First-principles data

## hafnon (HfSiO4), P–Al defect pair (PSi–AlSi), charge +1, spin 1/2, about Cs symmetry
r²SCAN on HSE06 geometries results
total net spin on aluminum atoms: -0.01 electrons
total net spin on hafnium atoms: -0.03 electrons
total net spin on oxygen atoms: 1.04 electrons
total net spin on phosphorus atoms: 0.00 electrons
total net spin on silicon atoms: 0.00 electrons